compound  symmetry  case  functional  remark  result
Ti3SiC2 (titanium silicocarbide)  P6_3/mmc, No. 194  vacancy-mediated migration of yttrium, substitutional on the Si site, paired with V_Si  PBEsol on r2SCAN geometries  not checked against measurements  solute-vacancy binding energy (positive if they attract) -0.07 eV
h-boron nitride  -  beryllium-for-boron substitution paired with hydrogen at an interstitial site (Be_B–H_i), at the measured lattice, charge 0, atom: N with 1 H at 1.03 Å, 2 B at 1.48 Å and 1 Be at 1.65 Å, 1.0 Å from the defect  r2SCAN ΔSCF  such values missed their lab check  core-level N 1s binding-energy shift (relative to the perfect crystal) 1.29 eV; initial-state part of the N 1s shift (relative to the perfect crystal) 0.94 eV; final-state (screening) part of the N 1s shift (relative to the perfect crystal) 0.35 eV
interstitial Ga near the interface of amorphous Al2O3 on amorphous InGaZn4O7  -  4.7 Å into the amorphous Al2O3 from interface 1, bonded to 5 O at charge +3, bonded to 1 Al + 2 O at charge +1  r2SCAN  one site in one model; one charge is only metastable; not converged with the cell's size; the same calculation in HSE06 missed its lab check  transition level above valence band of amorphous InGaZn4O7 (+3/+2) 2.53 eV; transition level above valence band of amorphous InGaZn4O7 (+3/+1) 1.92 eV
H_int in a-InGaSnZnO, In:Ga:Sn:Zn = 2:1:1:2  -  realization no. 4 of the 145-atom cell, electron chemical potential at the CBM, atomic reference ½H2  HSE06 (relaxed in HSE06)  a learned potential made the glass; not checked against measurements  formation energy at the most stable site (charge +1) -1.28 eV; formation energy at the most stable site (charge -1, counting only the hydride at -1) 0.92 eV; formation energy at the most stable site (charge -1, as a hydroxyl beside two trapped electrons) 0.28 eV